{"compound": "gas-phase abstraction reaction of AlCl3 with CH3 to give AlCl2 and CH3Cl", "method": "PW6B95-D3(BJ)//ωB97X-D3(BJ)", "reaction enthalpy at 298 K [kJ/mol]": 121.6}
{"compound": "gaseous GeHEt2", "system": "name: diethylhydridogermanium", "method": "ωB97M-V without VV10//ωB97X-D3(BJ)", "dipole moment [D]": 0.86}
{"compound": "hexagonal ZnO (layered, sheets fixed flat) with an average Mg cation-site occupancy of 50% and the dopants limited to every second layer perpendicular to c", "system": "σ = 0, Zn24Mg24O48 supercell", "method": "PBEsol", "remark": "the same calculation in HSE06 missed its lab check", "calculated band gap (counting any defect levels) [eV]": 1.21}
{"compound": "gas-phase ion-pair formation e⁻ + SeMe(SH) → Se(SH)⁻ + CH3⁺ + e⁻", "method": "r2SCAN-D4//ωB97X-D3(BJ)", "remark": "not checked against measurements", "thermochemical threshold energy at 0 K [eV]": 10.46}